A Ti interstitial in diamond cubic silicon in Fd-3m (charge +1, spin 3/2, about Td symmetry, nucleus: Si with 4 Si at 2.36 Å, 8.06 Å from the atom with the most spin, mean of 24 alike) was studied in DD-PBE0 on HSE06 geometries (remark: the isotropic part lacks core polarization), where its ²⁹Si a_iso equals -1.53 MHz and its ²⁹Si anisotropic HFCC A_aniso (A∥ = A_iso + 2A_aniso) equals -0.05 MHz.